Computed values

Compound, Case, Theory, Remark, ΔBE(Ti 2p3/2) vs. the substrate peak [eV]
anatase TiO₂(001) hydroxylated to 4.7 terminal OH groups/nm², "Ti atom (in F2HOTi; bonded to 2 F and O, and to 2 O of the surface) of the adsorbed product of the step O-TiF3* + H2O → O-TiF2(OH)* + HF (earlier: TiF4 binds at O-H and loses F as HF), coverage 0.78 per nm²", HSE06 ΔSCF on r2SCAN+rVV10 geometries, "its lab check passed, but had no case like this; the real surface's full reconstruction is left out; the product may have lower forms; less sure, as electrons probably drifted into a level that the hole pulls down; less sure for a transition metal in a compound", 0.29
bare TiN (100) substrate, "surface Ti atom (bonded to 5 N, and to Br of the adsorbate; 0.1 Å below the adsorbate-free surface's top heavy atom; one of 3 alike) beside reacted SiBr4 (split into Br3Si (on Ti) and Br (on Ti)), coverage 0.86 per nm²", PBEsol ΔSCF on r2SCAN+rVV10 geometries, "its lab check passed, but had no case like this; other products may be lower", 0.19